1. SnPt₃Sr₂ in R3̄m, Ba incorporated on the Sr sublattice, site fraction 1/8: vdW-DF-C09 DOS within ~0.4 eV of EF 0.453 states/eV per atom